Simulation summary

Calculations on orthorhombic Li₂CoH₇ [Imm2, No. 44] with r²SCAN yield an enthalpy of formation of -0.20 eV/atom.

With r²SCAN+rVV10, we obtain for cubic perovskite RbCaH₃ a magnetic moment per atom of 0.00 Bohr magnetons per atom.

Calculations on LaZn2Ga2 [Imm2] with r²SCAN yield a magnetic moment per atom of 0.00 Bohr magnetons per atom.

With HSE, we obtain for aragonite-type BaCO₃ a theoretical bandgap energy of 6.28 eV.

Calculations on CsHoCdTe3 [Cmcm] with GGA-PBE (remark: 4f moments left out) yield a magnetic moment per atom of 0.00 Bohr magnetons per atom.

With r²SCAN+U+rVV10, we obtain for tetragonal Rb₂VBr₄F₂ [I4/mmm, No. 139] a magnetic moment per atom of 0.00 Bohr magnetons per atom.

Calculations on tetragonal K₂CaH₄ [I4/mmm, No. 139] with r²SCAN yield a volume per atom of 19.6 Å^3/atom.

With evGW0 from r²SCAN, we obtain for geikielite (MgTiO3) [R-3] a smallest direct gap from eigenvalue self-consistent GW0 of 6.44 eV. Measurements on it find a band gap of 3.7 eV (geikielite).

Calculations on ZrB12 [Fm-3m] with GGA-PBE yield a magnetic moment per atom of 0.00 Bohr magnetons per atom.

Calculations on orthorhombic Ba₂CaZr₂O₇ [Cmc2₁, No. 36] with r²SCAN yield a theoretical density of 5.50 g/cm³, an energy relative to competing phases of 99 meV atom⁻¹ and an atomisation energy per atom of 6.55 eV/atom.

With r²SCAN+rVV10, we obtain for TlGeI3 [Pnma] a theoretical density of 6.09 g/cm³, an energy relative to competing phases of -3 meV atom⁻¹ and an atomisation energy per atom of 2.64 eV/atom.

Calculations on V3(P2O7)F2 [P-3m1] with r²SCAN+U yield a volume per atom of 13.4 Å^3/atom.

Calculations on triclinic Cr₅S₃Cl₄ [P1, No. 1] with r²SCAN+rVV10 yield a volume per atom of 19.2 Å^3/atom.

With r²SCAN+rVV10, we obtain for RbCd4As3 [P4/mmm] a compression modulus of 33 GPa.

Calculations on hexagonal CsV₃Bi₄Se [P6/mmm, No. 191] with r²SCAN yield a volume per atom of 29.8 Å^3/atom.

Calculations on rhombohedral VTcF₆ [R3̄, No. 148] with r²SCAN+U+rVV10 yield a max. atomic moment of 2.09 μB, a μ_0M_s of 0.00 T and a FM stabilisation energy against the most favourable competing order of -102 meV per magnetic atom.